Computed values

Task: estimate the HSE06 hybrid DFT result for the (0 1 0) facet of NaPSe3 (space group #12) (11.5 Å film).
Answer: computed electronic band gap 2.10 eV

Task: estimate the rVV10 result for neutral V_Ti in TiPtS3Se (space group #8) (36-atom cell, from the pure elements).
Answer: defect formation energy 5.51 eV